Simulation summary

| crystal | symmetry | case | functional | remark | result | experiment |
|---|---|---|---|---|---|---|
| beta-indium monoselenide | P6_3/mmc, no. 194 | substitutional Sb impurity at the Se site (Sb_Se), 1 out of 16 | PBE+D3(BJ) | - | lattice parameter a 4.073 Å; unit cell dimension c 16.69 Å; mean dopant–neighbour distance over the 3 closest atoms 2.766 Å; relative change in mean atomic volume 1.025 % | - |
| TaNb3Ru4 | Cmmm | - | PET-MAD-S 1.6 (machine-learned potential) | - | lowest optical-branch frequency at the BZ center (negative for an imaginary mode) 81.60 cm^-1 | - |
| aluminum antimonide | - | (110)-oriented film, film thickness ~13 Å | DFT (PBE) | - | ionisation energy 4.82 eV | - |
| CdO | Fm-3m | (001) surface, 14.1 Å film | r2SCAN meta-GGA | - | specific surface energy 0.77 J m-2 | CdO (Fm-3m): mean surface energy = 0.5 J/m² (rough surface enthalpy from heat of dissolution of powder, heat of solution calorimetry) |
| ordered HgAl0.5In1.5Te4 | C2, no. 5 | - | PBE+D3(BJ) | doubtful: it includes the strain energy of another functional's geometry | formation energy from the elements -0.25 eV/atom | - |
| In2AlAs2Sb | Imm2, no. 44 | (010) surface plane, 6.4 Å thick layer | PET-OMat-S (machine-learned potential) | - | specific surface energy 0.50 J m-2 | - |
| rubidium hexafluoroantimonate | R-3, no. 148 | (11-20) surface plane, 3.9 Å thick layer | r2SCAN+D3(BJ)-ATM | - | ionisation energy 9.99 eV | - |
| ordered Sc0.8Al0.2N | C2/m, no. 12 | neutral Sc monovacancy (V_Sc) (site 1 of 2), relative to the pure elements, supercell of 30 atoms | DFT (PBE) | doubtful: it includes the strain energy of another functional's geometry | E_form 8.97 eV | - |